DFT results

crystal	symmetry	case	functional	remark	formation enthalpy [eV]
monoclinic In₃AlP₃As	Cm, No. 8	neutral interstitial fluorine atom, pure-element reservoirs, 32-atom supercell	SevenNet-l3i5 (machine-learned potential)	-	-2.82
monoclinic Rb₂Ag₂ZrSe₂Te₂	C2, No. 5	neutral antisite tellurium on the silver sublattice (site 2 of 2), pure-element reservoirs, 36-atom supercell	DFT-LDA	doubtful: it includes the strain energy of another functional's geometry	1.31
trigonal Ta₇NbC₄	P3m1, No. 156	neutral native niobium interstitial, pure-element reservoirs, 48-atom supercell	PET-OMat-S (machine-learned potential)	-	8.05
tetragonal LaRh₂P₂	P4/nmm, No. 129	neutral rhodium vacancy (5-fold site), pure-element reservoirs, 40-atom supercell	DFT (PBEsol)	doubtful: it relaxed to a cell whose proportions differ from the given one's by over 8%	2.32